{"formula": "bare copper(111)", "case": "reaction Ru(EtCp)2 → C14H17Ru* + H* (by C-H scission; Ru(EtCp)2 = bis(ethylcyclopentadienyl)ruthenium) at a full inhibitor layer of butylsilane (bound by SiH3(nBu) → SiC4H11* + ½ H2; 6.1 per nm²), less one molecule per cell,, cell footprint 1.48 nm²", "xc": "r2SCAN+rVV10", "remark": "not checked against measurements; an unconfirmed saddle", "apparent activation energy relative to the separated reactants [eV]": 1.96, "Ea from the adsorbed state [eV]": 2.81, "ΔETS = ETS(with inhibitor) − ETS(without inhibitor), best site on each surface [eV]": 2.01}
{"formula": "a-HfO2 (F coverage: 6.7 nm⁻²)", "case": "reaction Ru(tmm)(CO)3 → Ru(tmm)(CO)2* + CO (Ru(tmm)(CO)3 = tricarbonyl(trimethylenemethane)ruthenium) at a full inhibitor layer of butanethiol (bound by BuSH + F* → C4H9S* + HF; 4.2 per nm²), 10 Pa gas pressure, 1.19 nm² cell", "xc": "transition-state theory on ωB97M-V//r2SCAN+rVV10", "remark": "not checked against measurements; a higher saddle may lie on the way; a surface atom is drawn up, over an unknown barrier; an unconfirmed saddle; one patch of a glass that a learned potential made; the slab has a lower form; with estimated vibrations", "base-10 logarithm of the per-site net rate in s⁻¹ at 150 °C, assuming no competing reactions": -29.3, "base-10 logarithm of the per-site net rate in s⁻¹ at 250 °C, assuming no competing reactions": -23.9, "base-10 logarithm of the per-site net rate in s⁻¹ at 350 °C, assuming no competing reactions": -20.2}
{"formula": "bare ruthenium(10-10)", "case": "inhibitor layer of butanethiol (bound by BuSH → C4H9S* + ½ H2), cell footprint 0.92 nm²", "xc": "rev-vdW-DF2//r2SCAN+rVV10", "remark": "r2SCAN+rVV10 missed its lab check on layers' densities and losses; its electronic state is in doubt", "reaction energy per molecule for raising the grafting density from 0 to 1.1 nm⁻² [eV]": -2.60}
{"formula": "bare (110) face of NiAl", "case": "reaction MoF6 → MoF5* + F*, cell footprint 0.92 nm²", "xc": "r2SCAN+rVV10", "remark": "this method missed its lab check on barriers; a higher saddle may lie on the way; a lower path may exist; other bonds change too; the adsorbed molecule has a nearly broken bond", "Ea from the adsorbed state [eV]": 0.04}
{"formula": "bare Ge(100)-p(2x2) slab with buckled dimers compared with an amorphous SiO2 slab terminated by 4.1 OH per nm²", "case": "initial uptake of Ge2H6 with no inhibitor, under 10 Pa of precursor", "xc": "transition-state theory on r2SCAN+rVV10 (no better than guessing on published processes)", "remark": "this method missed its lab check on sticking probabilities; first steps on ideal surfaces, not a film's selectivity; one patch of a glass that a learned potential made; the limits are for a further step that takes 1 s or no time; the slab has a lower form; this approach missed its lab check on selectivity; uptake on bare Ge is rough", "lower limit of log₁₀[r_uptake(bare Ge)/r_uptake(SiO2)] at 600 °C": 6.9, "upper limit at 600 °C of log10(uptake rate on bare Ge / uptake rate on SiO2)": 8.0}
{"formula": "amorphous SiO2 with 4.1 OH per nm²", "case": "reaction [C8H18O3P]* + Ru(tmm)(CO)3 → [C8H18O3P]Ru(tmm)(CO)2* + CO (Ru(tmm)(CO)3 = tricarbonyl(trimethylenemethane)ruthenium) at a full inhibitor layer of octylphosphonic acid (bound by OctPO3H2 + OH* → PC8H18O3* + H2O; 4.1 per nm²), less one molecule per cell,, 1.45 nm² cell, gas at 10 Pa", "xc": "transition-state theory on ωB97M-V//r2SCAN+rVV10", "remark": "not checked against measurements; an unconfirmed saddle; one patch of a glass that a learned potential made; the reference layer relaxed to a lower form; the slab has a lower form; with estimated vibrations", "activation energy of the reaction from the adsorbed state, from the local Arrhenius slope at 250 °C [eV]": 2.01, "log10 of the rate constant from the adsorbed state in s⁻¹ at 250 °C": -7.5, "log kb (base 10, backward reaction, s⁻¹) at 250 °C": 9.0, "log10 of the reaction probability per surface collision at 250 °C": -20.1}
{"formula": "(110) face of molybdenum with a half monolayer of atomic oxygen adsorbed in threefold hollow positions (2×1 periodicity)", "case": "reaction MoCl5 → MoCl4* + Cl* at a full inhibitor layer of aniline (bound by aniline → C6H6N* + ½ H2; 3.9 per nm²), less one molecule per cell,, 10 Pa gas pressure, 1.82 nm² cell", "xc": "transition-state theory on rev-vdW-DF2//r2SCAN+rVV10", "remark": "not checked against measurements; the adsorbed precursor is ionized, so this holds only at about one per cell; the product can fall back, so it assumes a further step that takes 1 s; with estimated vibrations", "base-10 logarithm of the per-site net rate in s⁻¹ at 250 °C, assuming no competing reactions": -0.1, "base-10 logarithm of the per-site net rate in s⁻¹ at 400 °C, assuming no competing reactions": -3.2, "base-10 logarithm of the per-site net rate in s⁻¹ at 550 °C, assuming no competing reactions": -5.1}
{"formula": "bare β-Mo2N(001)", "case": "reaction Hf(NMe2)4 → Hf(NMe2)3* + NMe2* (Hf(NMe2)4 = tetrakis(dimethylamido)hafnium), 10 Pa gas pressure, 1.44 nm² cell", "xc": "transition-state theory on r2SCAN+rVV10", "remark": "this method missed its lab check on sticking probabilities; its electronic state is in doubt; r2SCAN+rVV10's magnetism here may be an artefact; the product can fall back, so it assumes a further step that takes 1 s; the saddle may be that of another motion; the slab has a lower form; with estimated vibrations", "base-10 logarithm of the per-site net rate in s⁻¹ at 150 °C, assuming no competing reactions": -4.6, "base-10 logarithm of the per-site net rate in s⁻¹ at 250 °C, assuming no competing reactions": -3.8, "base-10 logarithm of the per-site net rate in s⁻¹ at 350 °C, assuming no competing reactions": -3.2, "base-10 logarithm of the per-site net rate in s⁻¹ at 450 °C, assuming no competing reactions": -2.8}
{"formula": "a-Al2O3 (F coverage: 7.2 nm⁻²)", "case": "reaction F* + Hf(MeCp)2Me(OMe) → Me* + Hf(MeCp)2F(OMe) (Hf(MeCp)2Me(OMe) = methoxo(methyl)bis(methylcyclopentadienyl)hafnium), cell footprint 2.22 nm²", "xc": "r2SCAN+rVV10", "remark": "this method missed its lab check on barriers; a lower path may exist; an unconfirmed saddle; one patch of a glass that a learned potential made; the slab has a lower form", "Ea from the adsorbed state [eV]": 1.57, "apparent activation energy relative to the separated reactants [eV]": -0.65}
{"formula": "bare (100) face of TiN", "case": "tricarbonyl(trimethylenemethane)ruthenium adsorbed on a full inhibitor layer of dichlorodimethylsilane (bound by SiMe2Cl2 → SiC2H6Cl* + Cl*; 1.7 per nm²), 10 Pa gas pressure, 1.78 nm² cell", "xc": "transition-state theory on r2SCAN+rVV10", "remark": "not checked against measurements; its electronic state is in doubt; with estimated vibrations", "lg θeq for molecular adsorption at 250 °C, with no reactions considered": -3.2}
{"formula": "bare tungsten(110)", "case": "reaction Hf(MeCp)2Me2 → Hf(MeCp)Me2* + MeCp* (Hf(MeCp)2Me2 = dimethylbis(methylcyclopentadienyl)hafnium) at a full inhibitor layer of aniline (bound by aniline → C6H6N* + ½ H2; 2.7 per nm²), cell footprint 1.48 nm²", "xc": "rev-vdW-DF2//r2SCAN+rVV10", "remark": "not checked against measurements; from a constrained structure, not a true saddle; the inhibitors move aside, over an unknown barrier", "apparent activation energy relative to the separated reactants [eV]": 5.24, "Ea from the adsorbed state [eV]": 5.99}
{"formula": "amorphous Si3N4 with 4.3 F and 4.3 NH per nm²", "case": "reaction F* + Hf(MeCp)2Me(OMe) → OMe* + Hf(MeCp)2MeF (Hf(MeCp)2Me(OMe) = methoxo(methyl)bis(methylcyclopentadienyl)hafnium), 1.16 nm² cell", "xc": "rev-vdW-DF2//r2SCAN+rVV10", "remark": "r2SCAN+rVV10 missed its lab check on barriers; a higher saddle may lie on the way; its edge-sharing tetrahedra may be unusually reactive; one patch of a glass that a learned potential made; the slab has a lower form", "Ea from the adsorbed state [eV]": 1.08, "apparent activation energy relative to the separated reactants [eV]": 0.17}
{"formula": "native cobalt oxide, modelled as wurtzite CoO(0001) with 5.7 bridging OH/nm²", "case": "reaction C6H11* + H2O → C6H12O + H* at a full inhibitor layer of 3-hexyne (bound by hexyne + H* → C6H11*; 2.8 per nm²), 10 Pa gas pressure, 1.40 nm² cell", "xc": "transition-state theory on HSE06-D3(BJ)//r2SCAN+rVV10", "remark": "r2SCAN+rVV10 missed its lab check on layers' densities and losses; a higher saddle may lie on the way; a lower path may exist; includes a rearrangement of the surface; with estimated vibrations", "log10 of the rate constant from the adsorbed state in s⁻¹ at 250 °C": -8.2}